DFT results

Compound  Symmetry  Case  experiment  Method  Remark  Result
4H-SiC, doped with 10^18.3 cm⁻³ Ga, grown at 1800 °C with anion share 1  -  -  -  HSE06 with PBEsol spin-orbit shift and charged-cell correction  -  acceptor energy level 0.312 eV
Tl in Cu at 430 °C and +1.5 GPa  -  -  -  PBEsol barriers and modes in the five-frequency model  positive pressure is hydrostatic tension  common logarithm of the diffusion constant of the solute in cm²/sec -14.23
orthorhombic RhTeCl  Pmmn, no. 59  -  -  vdW-DF-cx  -  E_form -0.53 eV/atom
NaInSe2  R-3m  -  -  hybrid DFT (HSE06)  -  calculated direct band gap 2.12 eV
LuThSb  I4/mmm  -  -  r²SCAN+rVV10  -  energy above the lowest-energy combination of other phases 51 meV/atom; electronic DOS g(EF) 0.79 per eV per atom
TaSiSe  P4/nmm  -  -  DFT (r2SCAN)  -  V/N 19.1 Å³ per atom
orthorhombic NaBaH3  Imma, no. 74  -  -  hybrid DFT (HSE06)  -  calculated Eg 3.42 eV
hexagonal LaS  P63/mmc, no. 194  (11-20) face  LaS (phase not stated): work function = 4.15 eV (1700 K, thermionic emission)  DFT (r2SCAN)  -  work function φ 2.13 eV
rhombohedral Zr2Sn2S7  R-3m, no. 166  neutral S-site vacancy (V_S), S-rich regime  -  r²SCAN+rVV10  -  ΔEf 0.78 eV
4-fold vacancy in polar HfO2 (Δμ(O) = −4.13 eV)  -  -  -  hybrid DFT (HSE06)  -  first-electron relaxation energy 1.36 eV; EB 0.000 eV
Si grown at 800 °C and doped with Ga to 10^20.1 cm⁻³  -  -  -  VASP (PBEsol)  -  log₁₀ of the hole density in cm⁻³ 20.10; base-10 logarithm of the compensating charge per cubic centimeter 13.54
LaAg2In  Fm-3m  (331) surface  -  DFT-PBE  -  surface energy γ 0.89 J/m^2